According to r2SCAN+rVV10, Y8Sb4AsSe3 (R-3m) has an interband ε2 (0.5 eV) of 2.9, an interband ε2 (0.75 eV) of 1.6, an interband ε2 (1 eV) of 1.2, an interband ε2 (1.25 eV) of 2.7, an interband ε2 (1.5 eV) of 3.9 and an interband ε2 (2 eV) of 6.2.
At the r2SCAN meta-GGA level, Ba2Zn4Sn3Ge (P-4m2) shows an interband ε2 (3 eV) of 18 and an interband ε2 (5 eV) of 5.7.
At the r2SCAN meta-GGA level, Mg3AgZn2 (#65) shows an interband ε2 (3 eV) of 5.7 and an interband ε2 (5 eV) of 1.6.
At the r2SCAN meta-GGA level, Zr4AuZn (#123) shows an interband ε2 (3 eV) of 15 and an interband ε2 (5 eV) of 7.9.
According to r2SCAN meta-GGA, WRh5Ga4 (#123) has an interband ε2 (0.5 eV) of 49, an interband ε2 (0.75 eV) of 38, an interband ε2 (1 eV) of 34, an interband ε2 (1.25 eV) of 29, an interband ε2 (1.5 eV) of 25 and an interband ε2 (2 eV) of 19.
At the r2SCAN meta-GGA level, TiWN2 (P4/mmm) shows an interband ε2 (3 eV) of 2.9 and an interband ε2 (5 eV) of 4.9.
According to r2SCAN meta-GGA, LaCoZnGa2 (#123) has an interband ε2 (0.5 eV) of 35, an interband ε2 (0.75 eV) of 36, an interband ε2 (1 eV) of 28, an interband ε2 (1.25 eV) of 26, an interband ε2 (1.5 eV) of 22 and an interband ε2 (2 eV) of 19.
At the r2SCAN meta-GGA level, TiIr3B4 (#176) shows an interband ε2 (3 eV) of 23 and an interband ε2 (5 eV) of 12.
At the r2SCAN meta-GGA level, Ca3Mg2Ag (#65) shows an interband ε2 (0.5 eV) of 34, an interband ε2 (0.75 eV) of 9.7, an interband ε2 (1 eV) of 5.1, an interband ε2 (1.25 eV) of 6.6, an interband ε2 (1.5 eV) of 8.0 and an interband ε2 (2 eV) of 6.4.
At the r2SCAN meta-GGA level, Au4In3Sb (#25) shows an interband ε2 (3 eV) of 8.0 and an interband ε2 (5 eV) of 3.9.
According to r2SCAN meta-GGA, MgPtAl3 (#11) has an interband ε2 (3 eV) of 14 and an interband ε2 (5 eV) of 5.2.
At the r2SCAN meta-GGA level, CoPd (#51) shows an interband ε2 (3 eV) of 13 and an interband ε2 (5 eV) of 6.0.